First-principles data

As measured, RbF (Fm-3m) has a refractive index of 1.396 (cubic, at 589 nm).
Q: What does r²SCAN with independent particles and r²SCAN's gap, at long wavelengths give for B1 RbF (on the r2SCAN structure)?
A: The refr. index is 1.46 and the n_max − n_min is 0.000.